Formula, Space group, System, Method, Remark, Isotropic hyperfine interaction with the ²⁹Si nucleus [MHz], ²⁹Si anisotropic HFCC A_aniso (A∥ = A_iso + 2A_aniso) [MHz]
α-quartz SiO2, P3221, "F on O's site next to P on Si's site, charge +1, spin 1/2, about C1 symmetry, nucleus: Si with 4 O at 1.59 to 1.68 Å, 2.97 Å from the atom with the most spin, mean of 2 alike", HSE06, this charge is never the stable one; the isotropic part lacks core polarization, 2.93, 0.34
elemental silicon (Si), -, "monovacancy paired with a substitutional Ge impurity (V_Si–Ge_Si), charge +1, spin 1/2, about Cs symmetry, nucleus: Si with 3 Si at 2.34 to 2.37 Å and 1 Ge at 2.40 Å, 5.99 Å from the atom with the most spin", r2SCAN on HSE06 geometries, sensitive to the k-mesh; the isotropic part lacks core polarization, -17.4, -4.08
β-carborundum, -, "Si vacancy paired with an O-on-C substitution (V_Si–O_C), 3C polytype, charge 0, spin 1, about C3v symmetry, nucleus: Si with 4 C at 1.88 to 1.89 Å, 4.65 Å from the atom with the most spin, mean of 3 alike", r2SCAN on HSE06 geometries, the isotropic part lacks core polarization, -1.65, -0.36
beta-trisilicon tetranitride, -, "interstitial H atom paired with a Si antisite on the N site (H_i–Si_N), charge +1, spin 1/2, on the N site with 3 Si at a mean 1.74 Å, about Cs symmetry, nucleus: Si with 4 N at 1.70 to 1.83 Å, 4.62 Å from the atom with the most spin", r2SCAN on HSE06 geometries, this charge is never the stable one; the isotropic part lacks core polarization, -22.9, -1.74